DFT results

AuNiZr2 (space group Pmc2_1) / TASK / density of electronic states g(E) within roughly 0.2 eV on either side of the Fermi level: 0.836 states/eV per atom
CoRh5 (space group P-3m1), +0.5% biaxial strain in the (0001) plane / BEEF-vdW / density of electronic states g(E) within roughly 0.2 eV on either side of the Fermi level: 1.313 states/eV per atom / spin polarization near the Fermi level: -8.55 % / largest on-site spin moment: 1.746 μ_B